First-principles data

HSE06 gives Hf$_2$AlO$_5$ (Cmcm) (remark: doubtful: it includes the strain energy of another functional's geometry) a formation energy per atom of -3.27 eV atom⁻¹.
r2SCAN gives Li$_3$PO$_4$ (I-42m) an effective mass of electrons of 0.62 m0.
SevenNet-l3i5 (machine-learned potential) predicts that La2TaNbO8 (C2) has a V/N of 14.2 Å³/atom.
TPSS predicts that Ag2HfTeO6 (R3) has a formation energy per atom of -1.44 eV atom⁻¹.
r²SCAN+D3(BJ) predicts that ZrSnPt3Se10 (P3m1) (-0.8% biaxial strain in the (0001) plane) has a V/N of 22.7 Å³/atom.
r2SCAN predicts that Ti$_3$Au$_5$ (P4/mmm) has a lattice constant a of 3.429 Å, a cell length c of 11.56 Å, a theoretical density of 13.78 g/cm^3 and a mean nearest-neighbour distance of 2.805 Å.
r2SCAN predicts that GeMnSe$_4$ (C2/m) has a magnetic moment of 0.47 μB per atom.
r2SCAN gives B3Al5As3Sb5 (R3m) a formation energy per atom of 0.03 eV atom⁻¹.
AK13 gives BaAs (P-6m2) a one-third of the trace of the high-frequency dielectric tensor of 6.691 and a long-wavelength refractive index n$_∞$ averaged over polarisation directions of 2.587.
r2SCAN gives Cd$_3$SeTe$_2$ (P-3m1) (lattice fixed to that of Sn$_3$SeTe$_2$) a mean nearest-neighbour distance of 3.101 Å and a mean distance between the cadmium site and the 6 closest atoms of 3.128 Å.
PBEsol predicts that HfZrAsP (P-6m2) has a formation energy per atom of -1.35 eV atom⁻¹.
PBEsol predicts that SnSi$_5$C$_2$ (Pmm2) (shear strain of +1.8% between the [010] and [100] directions) has a reflectance R at λ = 589 nm of 65.12 %, a refractive index at a wavelength of 589 nm of 3.422, a k (589 nm) of 4.437, a refractive index at a wavelength of 193 nm of 0.797 and a k (193 nm) of 2.622.
r2SCAN gives Cu$_2$CdSnTe$_4$ (P1) a theoretical density of 5.939 g/cm^3, a mean nearest-neighbour distance of 2.626 Å, a lattice constant a of 7.606 Å, a b of 7.633 Å and a cell length c of 8.852 Å. In experiments on Cu2CdSnTe4 (monoclinic), the density is 6.14 g/cm³.
PBEsol gives Ni$_5$Sn (Cmmm) an electronic DOS in a window of about ±0.2 eV centered on the Fermi energy of 1.408 states/eV per atom.
PBEsol+DMFT gives Sc5CoGa4 (P4/mmm) a maximum PM-phase persistent d-shell moment of 0.479 μB, a largest equal-time local magnetic moment of any d shell of 1.498 μB and a mass enhancement m*/m of 1.315.
PBEsol predicts that CuGeSiP3 (Cm) (-0.75% biaxial strain in the (100) plane) has an electronic DOS in a window of about ±0.4 eV centered on the Fermi energy of 0.201 states/eV per atom, a ΔE vs. the undeformed cell of 1.128 meV atom⁻¹ and an average of the two in-plane principal stresses (tension taken as positive) of -1.296 GPa.
PBEsol gives ZnPb$_2$S$_2$Se (C2) (remark: doubtful: the gap is so narrow that the bands may be inverted) a directionally averaged hole effective mass (harmonic mean) of 0.300 m0.
SOGGA gives In$_6$N$_3$As$_2$Sb (Cm) (remark: doubtful: it includes the strain energy of another functional's geometry) a formation energy per atom of 0.11 eV atom⁻¹.
PBEsol predicts that Ti$_2$RuNi$_2$Ga$_5$ (P4/mmm) has a C$_{33}$ of 201.3 GPa, a C$_{44}$ of 103.4 GPa, a Hill-averaged Poisson ratio of 0.303, a longitudinal sound speed in the polycrystalline material of 5.496 km/s, a shear sound speed (polycrystalline) of 2.924 km/s and a θ$_D$^el of 407.8 K.
r2SCAN gives Mn$_4$Fe$_3$Pt (Fmmm) (lattice fixed to that of Mn$_4$Fe$_3$Ni) a magnetic moment of 1.69 μB per atom.
rSCAN gives NaLiRaSnSe$_4$ (I-4) an absorption edge at α = 10 μm⁻¹ of 2.921 eV, a reflectance R at λ = 589 nm of 19.34 %, a refractive index at a wavelength of 589 nm of 2.570, a k (589 nm) of 0.000, a refractive index at a wavelength of 193 nm of 2.001 and a k (193 nm) of 1.683.
SOGGA predicts that CSe$_2$ (P4$_2$/mnm) (at 1 gigapascals) (remark: doubtful) has an effective mass of electrons of 0.87 m0.
PET-OMat-S (machine-learned potential) gives Cu$_2$SnS$_2$Te (Imm2) a V/N of 23.1 Å³/atom.
LDA gives YScN$_2$ (C2/m) (uniaxially strained by -3% along [010]) a calculated bandgap energy of 0.00 eV.